{"compound": "TiTeHI", "space_group": "R3m", "method": "r2SCAN", "hole effective mass m_h* harmonically averaged over directions [m_e]": 0.832}
{"compound": "CsBaGaCl6", "space_group": "P312", "method": "PBEsol", "remark": "doubtful", "hole effective mass m_h* harmonically averaged over directions [m_e]": 3.358}
{"compound": "Mg2TeO5", "space_group": "Cmcm", "method": "r²SCAN+D3(BJ)-ATM", "hole effective mass m_h* harmonically averaged over directions [m_e]": 2.324}
{"compound": "Rb2SiP2", "space_group": "Ibam", "method": "PBEsol", "hole effective mass m_h* harmonically averaged over directions [m_e]": 0.798, "G_H [GPa]": 11.70, "modulus of elasticity (Hill average) [GPa]": 30.05, "Poisson's ratio (Voigt–Reuss–Hill average)": 0.284, "speed of sound (longitudinal, polycrystalline) [km s⁻¹]": 3.605}
{"compound": "CaMg7O8", "space_group": "P3m1", "method": "r2SCAN", "hole effective mass m_h* harmonically averaged over directions [m_e]": 1.339, "G_H [GPa]": 38.91, "modulus of elasticity (Hill average) [GPa]": 104.4, "C11 [GPa]": 183.2, "C12 [GPa]": 103.0}
{"compound": "Na2MgGeTe4", "space_group": "I-4", "method": "r2SCAN", "remark": "doubtful: it relaxed to a cell whose proportions differ from the given one's by over 8%", "hole effective mass m_h* harmonically averaged over directions [m_e]": 0.512, "G_H [GPa]": 4.67, "modulus of elasticity (Hill average) [GPa]": 12.94, "C11 [GPa]": 40.51, "C12 [GPa]": 18.42}
{"compound": "CdBe5S5Se", "space_group": "P3m1", "method": "optB86b-vdW", "hole effective mass m_h* harmonically averaged over directions [m_e]": 0.669}
{"compound": "Tl4Au4Se2TeS", "space_group": "Imm2", "method": "PBEsol", "hole effective mass m_h* harmonically averaged over directions [m_e]": 0.572}
{"compound": "Na2YAgI5Br", "space_group": "P1", "method": "HSE06", "remark": "doubtful", "hole effective mass m_h* harmonically averaged over directions [m_e]": 0.819}
{"compound": "AlAsGeSe", "space_group": "P3m1", "method": "PBEsol", "hole effective mass m_h* harmonically averaged over directions [m_e]": 0.343}
{"compound": "SnPbGe4S2Te4", "space_group": "Cm", "method": "TASK", "hole effective mass m_h* harmonically averaged over directions [m_e]": 0.100}
{"compound": "strontium aluminum niobate", "space_group": "P4/mmm", "method": "PBEsol", "remark": "doubtful", "hole effective mass m_h* harmonically averaged over directions [m_e]": 1.349}
{"compound": "BiAg2GaS4", "space_group": "I-4", "method": "PBEsol", "hole effective mass m_h* harmonically averaged over directions [m_e]": 0.706}
{"compound": "Zn3CdAl4As4O4", "space_group": "P1", "method": "BLYP", "hole effective mass m_h* harmonically averaged over directions [m_e]": 0.653}
{"compound": "copper aluminum ditelluride", "space_group": "Pm", "method": "rev-vdW-DF2+U", "remark": "doubtful", "hole effective mass m_h* harmonically averaged over directions [m_e]": 0.300}
{"compound": "BaCaBiSbO6", "space_group": "R3", "method": "r2SCAN", "remark": "doubtful", "hole effective mass m_h* harmonically averaged over directions [m_e]": 1.276}
{"compound": "TlMgScI2Br4", "space_group": "C2", "method": "r2SCAN", "remark": "doubtful", "hole effective mass m_h* harmonically averaged over directions [m_e]": 1.671}
{"compound": "TaBiO5", "space_group": "P4/n", "method": "PBEsol", "hole effective mass m_h* harmonically averaged over directions [m_e]": 1.821}
{"compound": "InAl5As4P2", "space_group": "P3m1", "method": "PBEsol", "hole effective mass m_h* harmonically averaged over directions [m_e]": 0.306, "G_H [GPa]": 37.55, "modulus of elasticity (Hill average) [GPa]": 96.22, "C11 [GPa]": 128.3, "C12 [GPa]": 51.70}
{"compound": "CsKBr2", "space_group": "Fm-3m", "method": "PBEsol", "hole effective mass m_h* harmonically averaged over directions [m_e]": 1.127, "G_H [GPa]": 6.77, "modulus of elasticity (Hill average) [GPa]": 17.90, "C11 [GPa]": 35.28, "C12 [GPa]": 7.42}
{"compound": "Be4S3O", "space_group": "Amm2", "method": "r2SCAN", "hole effective mass m_h* harmonically averaged over directions [m_e]": 0.552, "Γ-point frequency of the computational cell's topmost phonon branch [cm⁻¹]": 706.1}
{"compound": "CaMg2Sb2", "space_group": "C2/m", "method": "LDA", "hole effective mass m_h* harmonically averaged over directions [m_e]": 0.207}
{"compound": "Cd4STe3", "space_group": "Pmm2", "method": "PBEsol", "hole effective mass m_h* harmonically averaged over directions [m_e]": 0.141, "G_H [GPa]": 14.74, "modulus of elasticity (Hill average) [GPa]": 39.85, "Poisson's ratio (Voigt–Reuss–Hill average)": 0.352, "speed of sound (longitudinal, polycrystalline) [km s⁻¹]": 3.369}
{"compound": "BeCdZn2Te4", "space_group": "R3m", "method": "MS-PBEl", "remark": "doubtful: the cell isn't fully relaxed", "hole effective mass m_h* harmonically averaged over directions [m_e]": 0.281}
{"compound": "TlSeS", "space_group": "P21/c", "method": "revTPSS", "hole effective mass m_h* harmonically averaged over directions [m_e]": 0.455}
{"compound": "Be4SiC3N8", "space_group": "C2", "method": "PBEsol", "hole effective mass m_h* harmonically averaged over directions [m_e]": 1.708, "G_H [GPa]": 29.91, "modulus of elasticity (Hill average) [GPa]": 82.17, "Γ-point frequency of the computational cell's topmost phonon branch [cm⁻¹]": 2252, "Poisson's ratio (Voigt–Reuss–Hill average)": 0.373, "speed of sound (longitudinal, polycrystalline) [km s⁻¹]": 8.128}
{"compound": "GaAlB2As4", "space_group": "Amm2", "method": "PBEsol", "hole effective mass m_h* harmonically averaged over directions [m_e]": 0.187, "G_H [GPa]": 64.25, "modulus of elasticity (Hill average) [GPa]": 157.5, "Poisson's ratio (Voigt–Reuss–Hill average)": 0.226, "empirical Vickers hardness estimate [GPa]": 9.702}
{"compound": "Ba4As2ClBr", "space_group": "P2/m", "method": "HSE06", "remark": "doubtful", "hole effective mass m_h* harmonically averaged over directions [m_e]": 1.300}
{"compound": "K2SCl4Br2", "space_group": "I4/m", "method": "PBEsol", "hole effective mass m_h* harmonically averaged over directions [m_e]": 1.391, "G_H [GPa]": 5.97, "modulus of elasticity (Hill average) [GPa]": 15.73, "C11 [GPa]": 25.23, "C12 [GPa]": 6.75, "C13 [GPa]": 11.21}
{"compound": "FrKCl2", "space_group": "R-3m", "method": "LDA (VWN)", "remark": "doubtful", "hole effective mass m_h* harmonically averaged over directions [m_e]": 1.538}
{"compound": "CaHg2Cd2S5", "space_group": "Imm2", "method": "r²SCAN-L", "hole effective mass m_h* harmonically averaged over directions [m_e]": 1.004}
{"compound": "Ca2Nb2O7", "space_group": "C2/m", "method": "HLE16", "remark": "doubtful", "hole effective mass m_h* harmonically averaged over directions [m_e]": 2.960}